First-principles data

| compound | space group | case | functional | remark | result |
|---|---|---|---|---|---|
| NiCl$_{2}$(10$\bar{1}$4) with one added NiCl$_{2}$ unit | - | reaction Ni* + 2 Cl* + PEt3(g) → NiCl2(PEt3)(g) at the added Ni atom (originally bonded to 4 Cl), 1.44 nm^2 surface supercell | HSE06-D3(BJ)//r2SCAN+rVV10 | not checked against measurements; a structure isn't fully relaxed; another spin state is close in energy | energy of the overall reaction per atom removed -0.06 eV |
| freestanding (11$\bar{2}$0)-oriented α-Ga$_{2}$O$_{3}$ (corundum structure, R$\bar{3}$c) film 7 cation layers thick | - | indexed with a = 5.0 Å, b = 5.0 Å, c = 13.4 Å, no adsorbates | PBEsol on r2SCAN+rVV10 geometries | not checked against measurements | E$_{surf}$ (mean of both faces) 1.46 J m-2; energy relative to the bulk β (C2/m) phase 276.6 meV per cation; energy of the crystal that it was cut from relative to the bulk β (C2/m) phase 24.7 meV per cation; magnitude of the vacuum-level step across the film 0.00 eV |
| association equilibrium [WO$_{4}$]²⁻ + C$_{3}$H$_{4}$O$_{4}$ ⇄ [WO$_{2}$(C$_{3}$H$_{2}$O$_{4}$)(OH)$_{2}$]²⁻ in aqueous medium | - | ligand, in any protonation state: malonate | PBE0-D3(BJ)/SMD//B3LYP-D4 with no outer waters | not checked against measurements, and ωB97M-V/SMD's mean absolute error on binding constants is 8.1 log units | logarithm of the equilibrium constant (log_10 K) at 25 °C 7.3 |
| orthorhombic nickel monosilicide | Pnma, #62 | V_Si–N complex, N with 2 Si and 2 Ni neighbors, one Ni leaving its site to form the antisite Ni_Si, incl. vacancy formation, μ_N from NH$_{3}$ consumed and H$_{2}$ released, μ_Si from pure Si | DFT-r2SCAN | not checked against measurements | energy of solution ΔE$_{sol}$ (ZPE not included) 3.86 eV; solution energy E$_{sol}$ including zero-point energy 3.46 eV |